{"compound": "β-Ga2O3(010) slab in vacuum (10 cation layers, bulk space group C2/m)", "system": "10 adsorbed H2O per face per 69 Å² surface unit cell, indices based on a 12.2 × 3.0 × 5.8 Å unit cell", "method": "PBEsol on r2SCAN+rVV10 geometries", "remark": "not checked against measurements", "energy relative to the bulk β (C2/m) phase and free H2O at 0 K [meV per cation]": -232.8}